{"formula": "SrMg4Ge3", "sg": "P4/mmm", "case": "K substituting for Sr, 1 in 4", "xc": "r²SCAN", "electronic density of states near the Fermi level (within about 0.4 eV) [states/eV per atom]": 0.161}